DFT results

- Mn$_2$RuC$_6$As$_6$ in No. 162: HSE06 formation energy 1.21 eV/atom
- Sc$_4$CuAgGa$_6$ in No. 42: HSE06 formation energy -0.58 eV/atom
- NbPt$_2$S$_5$Se in No. 156: rVV10 formation energy -0.62 eV/atom
- FeNiP in P4/nmm: HSE06 (remark: doubtful: it includes the strain energy of another functional's geometry) formation energy -0.32 eV/atom
- Ga$_3$In$_2$As$_4$Sb in No. 44: PET-MAD-S 1.6 (machine-learned potential) formation energy -0.35 eV/atom
- Ru6Zn4SiGe in C2/m: HSE06 formation energy -0.18 eV/atom
- zinc-blende GaAs in No. 216: PET-OMAD-S (machine-learned potential) formation energy -0.31 eV/atom [experiment: formation enthalpy -74.1 kJ/mol (zincblende, 298.15 K)]
- Gd$_3$NiAg$_2$ in No. 123: HSE06 formation energy -0.23 eV/atom
- KNaCa2Br6 in R3: HSE06 formation energy -2.10 eV/atom
- RbGaAsH in P3m1: PBEsol formation energy -0.38 eV/atom
- Hg5SSeTe3 in R3m: SCAN+rVV10 formation energy -0.13 eV/atom
- RuN2 in Pnnm: r²SCAN+rVV10 formation energy 0.14 eV/atom